First-principles data

When Cr₂SbO₆ (P4₂/mnm) is calculated with PBE+U, the maximum on-site magnetic moment is 2.22 μ_B, the μ0M is 0.60 T, the magnitude of the spin polarisation P at the Fermi energy is 100 % and the ferromagnetic stabilization energy relative to the lowest competing magnetic order is 35 meV per magnetic atom.
We ran r2SCAN on Cs₂CuBeF₆ (P2₁/m) (remark: the magnetic order is undecided) and found that its maximum on-site magnetic moment is 0.77 μ_B, its μ0M is 0.06 T and its ferromagnetic stabilization energy relative to the lowest competing magnetic order is 0.0 meV per magnetic atom.
We ran r²SCAN+U on Mn₃O₂F₄ (P4₂/mnm) and found that its maximum on-site magnetic moment is 4.25 μ_B, its μ0M is 0.00 T and its ferromagnetic stabilization energy relative to the lowest competing magnetic order is -16 meV per magnetic atom.
We ran r²SCAN+U on Li4Fe3RuO8 (R-3m) and found that its maximum on-site magnetic moment is 3.94 μ_B, its μ0M is 1.28 T, its magnitude of the spin polarisation P at the Fermi energy is 100 % and its ferromagnetic stabilization energy relative to the lowest competing magnetic order is 10 meV per magnetic atom.
When KFe₂F₆ (P3̄1c) is calculated with r²SCAN+U (remark: the magnetic order is undecided), the maximum on-site magnetic moment is 4.08 μ_B, the μ0M is 0.00 T and the ferromagnetic stabilization energy relative to the lowest competing magnetic order is -1 meV per magnetic atom.
We ran r2SCAN on Rb3CuCl5 (C2/c) (remark: the magnetic order is undecided) and found that its maximum on-site magnetic moment is 0.57 μ_B, its μ0M is 0.04 T and its ferromagnetic stabilization energy relative to the lowest competing magnetic order is 0.0 meV per magnetic atom.
We ran r2SCAN on Na3FeO4 (P2/c) and found that its maximum on-site magnetic moment is 2.31 μ_B, its μ0M is 0.00 T and its ferromagnetic stabilization energy relative to the lowest competing magnetic order is -35 meV per magnetic atom.
When K₂V₃O₅ (Cm) is calculated with r²SCAN+U, the maximum on-site magnetic moment is 1.81 μ_B, the μ0M is 0.00 T, the magnitude of the spin polarisation P at the Fermi energy is 0.0 % and the ferromagnetic stabilization energy relative to the lowest competing magnetic order is -68 meV per magnetic atom.